Compound; Space group; Theory; Highest zone-centre vibration of the computed cell [cm⁻¹]
chalcopyrite AgInSe2; I-42d; SevenNet-0 (machine-learned potential); 185.8
GeHf2O6; #21; MACE-MPA-0 (machine-learned potential); 894.0